## GeSi2 [I41/amd], (110) face, H-capped slab of thickness 5.5 Å
HSE06 results
remark: doubtful: the cells may differ in a second way, such as a distortion that only some of them made, so their differences needn't come from the stated change
computed smallest direct gap: 2.640 eV

## GeSbSe [C2/m], sheet, 1 layer
HSE06+D3 results
computed smallest direct gap: 1.463 eV

## NbVO5 [P4/nmm], (100) face, 13.5 Å slab
r2SCAN results
computed smallest direct gap: 2.265 eV

## Ca2Ti2SnO8 [C2/m]
r2SCAN results
computed smallest direct gap: 3.580 eV

## CdS [R3m], (11-20) face, 8.2 Å slab
HSE06 results
computed smallest direct gap: 2.730 eV
measured: bulk CdS (greenockite, P63mc): band gap 2.4 eV

## ScInN2 [Pmma]
r2SCAN results
computed smallest direct gap: 1.238 eV

## ordered Cd0.8Hg0.2S0.8Se0.2 [Imm2], (010) face, 6.3 Å slab
PBEsol+D3(BJ) results
computed smallest direct gap: 1.522 eV

## CdInPSe [R3m], (11-20) face, 4.2 Å slab
r2SCAN results
computed smallest direct gap: 2.255 eV

## NiYb [Pnma], (010) face, 5.8 Å slab
HSE06 results
computed smallest direct gap: 0.236 eV

## Sb6S4Se2Te3 [Cm], atomically thin sheet, 2-layer
LDA results
computed smallest direct gap: 0.360 eV

## IrSiTe [P21/c]
HLE17 results
computed smallest direct gap: 0.937 eV

## Li2Ba2ThS5 [C2/m]
HSEsol results
computed smallest direct gap: 2.928 eV

## PdTl2F6 [P-3m1]
r2SCAN results
computed smallest direct gap: 2.115 eV

## ZrRhAs [F-43m], (110) face, 10.7 Å slab
HLE17 results
computed smallest direct gap: 0.172 eV

## Ba4P2O [Cmce]
HSE06 results
computed smallest direct gap: 1.623 eV

## BaAg2HfSe4 [I222], (001) face, 4.2 Å slab
r2SCAN results
computed smallest direct gap: 2.747 eV